bare Ru(0001), surface Ru atom (bonded to 9 Ru, and to C and W of the adsorbate; level with the adsorbate-free surface's top heavy atom; one of 2 alike) beside the adsorbed product of the step W(CO)5* → W(CO)4* + CO* (earlier: W(CO)6 dissociates at its bond to CO), coverage 0.99 per nm² | r2SCAN on r2SCAN+rVV10 geometries (remark: the product may have lower forms) | Bader charge of Ru (ground state) -0.04 e | Bader charge of Ru (with the core hole, counting its charge) -0.33 e